Calculated properties

[PBEsol] AlGaIn3P5 in Cm: conduction-band effective mass = 0.09 mₑ
[optB86b-vdW] AgCdLiSe3SiTe in P1: conduction-band effective mass = 0.15 mₑ